Calculated properties

* AgBC₄PN₃ (space group R3m, No. 160), uniaxial [112̄0] strain of -2.4%: r²SCAN+D3(BJ) (remark: doubtful) effective mass of electrons 3.44 m₀
* AlWN3 (space group Pmc21): DFT-PBEsol effective mass of electrons 0.78 m₀
* Na₂ThSb₂ (space group P3̄m1, No. 164), +0.75% shear, axes [11̄00] and [112̄0]: SOGGA11 (remark: doubtful) effective mass of electrons 0.43 m₀
* Sr₄ZnCdSi₄O₂S₁₂ (space group P4̄, No. 81), uniaxial [100] strain of +1%: r²SCAN+D3(BJ)-ATM effective mass of electrons 0.40 m₀
* C₉H₄Cl₃IO (space group P1̄, No. 2): rVV10 (remark: doubtful) effective mass of electrons 2.28 m₀
* NaLiScSbS₄ (space group P2/m, No. 10): revTPSS effective mass of electrons 0.78 m₀
* Sr₂AlNbO₆ (space group Fm3̄m, No. 225), -1.5% biaxial strain parallel to (001): DFT-PBEsol effective mass of electrons 0.83 m₀
* Mg₂HgZn₂Te₅ (space group R3m, No. 160): AK13 effective mass of electrons 0.20 m₀
* Ag₂CuPO₄ (space group P1, No. 1), uniaxial strain ∥ [001]: +1.6%, transverse dimensions constant: BEEF-vdW effective mass of electrons 0.89 m₀
* NaBrF (space group I4/mmm), on the lattice of NaClF: DFT-HSE06 effective mass of electrons 0.76 m₀
* C₃H₁₂GaN (space group R3m, No. 160): SCAN+rVV10 (remark: doubtful) effective mass of electrons 2.13 m₀
* YAlN₂ (space group C2/m, No. 12): DFT-r2SCAN effective mass of electrons 0.39 m₀
* Cd₂Sc₃AlO₈ (space group R3̄m, No. 166): DFT-r2SCAN effective mass of electrons 0.36 m₀
* InGa₆As₅P₂ (space group Imm2, No. 44): DFT-r2SCAN effective mass of electrons 0.06 m₀
* SrPbH₂O₂ClBr (space group P3m1, No. 156), uniaxial [112̄0] strain of +0.8%: MS1 effective mass of electrons 0.57 m₀
* ordered MgSe₀.₈Te₀.₂ (space group I4/m, No. 87): DFT-PBEsol (remark: doubtful) effective mass of electrons 0.27 m₀
* C10H24P2O4 (space group C2/m), at 2 GPa: HSE06+D3(BJ) effective mass of electrons 2.14 m₀
* Ag₄SiGeS₆ (space group P1, No. 1): DFT-HSE06 effective mass of electrons 0.23 m₀
* corundum-type In2O3 (space group R-3c): DFT-r2SCAN effective mass of electrons 0.19 m₀ [lab value: In2O3 (Ia-3): electron mass 0.3 m_e (crystalline)]
* ordered Mo₀.₇₅W₀.₂₅Te₂ (space group Imm2, No. 44), +1.5% biaxial strain parallel to (010): MS2 effective mass of electrons 0.73 m₀
* C₅H₅NO₃S (space group P2₁/c, No. 14), external pressure of 1.5 GPa: r²SCAN+D3(BJ) effective mass of electrons 1.90 m₀
* ordered Cd₀.₂₅Mg₀.₇₅Te (space group Pmm2, No. 25): mBJ effective mass of electrons 0.23 m₀
* Zn₃SeTe₂ (space group C222, No. 21), +0.75% biaxial strain parallel to (001): DFT-PBEsol (remark: doubtful: the gap is so narrow that the bands may be inverted) effective mass of electrons 0.04 m₀
* PbZrO₃ (space group Amm2, No. 38): AK13 effective mass of electrons 0.46 m₀